Crystal & Space group & Theory & Remark & Relative energy vs. the Pca21 polymorph [meV per atom] \\
\hline
rutile HfO$_2$ & P4$_2$/mnm, tetragonal & LDA (VWN) & doubtful: it includes the strain energy of another functional's geometry & 63.46 \\